First-principles data

| compound | symmetry | method | formation enthalpy [eV per atom] |
|---|---|---|---|
| Ag4AuGa3(SO4)8 | P-1 | DFT-r2SCAN | -1.30 |
| Li$_{2}$LuBiTe$_{4}$ | P2/m | r2SCAN+rVV10 | -1.02 |
| BiZnO3 | R3 | DFT-r2SCAN | -1.20 |
| Lu$_{2}$Ni$_{2}$Br | P6$_{3}$/mmc | DFT-r2SCAN | -0.79 |
| KGaHf2O6 | Cmcm | r2SCAN+rVV10 | -3.05 |
| Ti$_{4}$V$_{5}$ | I4/mmm | DFT-PBEsol | 0.16 |
| Co2Ga2GeAs | R3m | DFT-r2SCAN | -0.09 |
| Li4TaCu3P4 | P-43m | r2SCAN+rVV10 | -0.64 |
| YRu$_{2}$Zn$_{20}$ | Fd$\bar{3}$m | DFT-r2SCAN | -0.20 |
| Zr$_{4}$Co$_{7}$Ga | Amm2 | DFT-r2SCAN | -0.26 |
| Lu$_{15}$AgBi$_{16}$O$_{48}$ | P1 | DFT-r2SCAN | -2.41 |
| CsZr2W7Si18N36 | P-6m2 | DFT-r2SCAN | -1.11 |
| LaSc$_{8}$Ge$_{2}$S$_{8}$ | P2/m | DFT-r2SCAN | -1.94 |
| Pt$_{2}$B | P$\bar{3}$m1 | vdW-DF-cx | -0.14 |
| Tm3AlO6 | R-3 | DFT-r2SCAN | -3.81 |
| Sc$_{2}$Hf$_{2}$ZrSi$_{3}$ | P4/mbm | DFT-r2SCAN | -0.73 |